DFT results

- TaAl₇ (Fm3̄m): r²SCAN reflectance dip wavelength 420 nm, reflectance R(λ_dip) 60 %
- Pd3Au4Zn4 (Immm): r²SCAN mean imaginary part of the interband dielectric function from 800 to 2500 nm 35
- TlNbV2O8 (Pnma): HSE computed electronic band gap 3.66 eV
- ZnBeTe₂ (Pmc2₁): r²SCAN+rVV10 average volume of zinc atoms by Bader partitioning 16.4 Å³, average volume of beryllium atoms by Bader partitioning 3.1 Å³, average volume of tellurium atoms by Bader partitioning 40.6 Å³
- K8PbTe6 (I-42m): r²SCAN+rVV10 atomic volume 36.7 Å3/atom
- Cu2SnTe2 (C2/c): r²SCAN shifted to the HSE06 gap with spin–orbit coupling computed onset energy in excess of the band gap E_g 0.16 eV, photon energy hν at the 10 per micron onset of direct absorption 0.96 eV, direct absorption coefficient at 589 nm 44 per μm, photovoltaic efficiency limit of a 0.5 μm film from direct optical transitions 8.1 %
- UOS (P4/nmm): r²SCAN solar absorptance of an opaque sample 72 %, daylight transmittance of a 10 nm film 60 %, mean imaginary part of the interband dielectric function from 800 to 2500 nm 3.9
- Ni₁₃Pt₂ (P1̄): r²SCAN m(Pt) 0.36 μ_B
- AgSnTeS₄ (Imma): r²SCAN volumetric mass density 4.76 g/cm^3
- Sr₂Co(SeO₃)₃ (P1̄): r²SCAN+U shear modulus 23.8 GPa, Young's modulus 61.2 GPa, transverse contraction ratio 0.28, volumetric mass density 4.49 g/cm^3, bulk modulus 46.5 GPa, universal anisotropy 0.50
- MnSnTeO₆ (P321): r²SCAN+U ratio of bulk modulus to shear modulus 2.31, v_l 6.27 km s⁻¹, shear-wave speed c_s 3.28 km s⁻¹, average sound speed v_avg 3.67 km s⁻¹, Debye characteristic temperature 478 K, minimum phonon thermal conductivity 1.4 W/m-K
- La₂US₅ (Pnma): r²SCAN average volume of lanthanum atoms by Bader partitioning 20.5 Å³, average volume of uranium atoms by Bader partitioning 19.0 Å³, average volume of sulfur atoms by Bader partitioning 25.8 Å³
- Ti₂FePt₂CuAl₂ (P4̄m2): r²SCAN maximum spin moment within an atomic sphere 2.20 μ_B
- C₃₈H₃₆ (P1̄): r²SCAN+rVV10 shifted to the HSE06 gap refractive index at 589 nm at 32° to the c axis 0.00, refractive index at 589 nm in a direction 53° from the a axis 1.63, refractive index at 589 nm in a direction 42° from the b axis 2.11
- Y8Ge5Sb (I-4): r²SCAN bulk resistivity times mean free path along the axis where the product is largest 58.7 ×10⁻¹⁶ Ω m², transport spin polarization P_t 63 %
- Hf₂Pt₉Sn (P4/mmm): r²SCAN mean imaginary part of the interband dielectric function from 800 to 2500 nm 22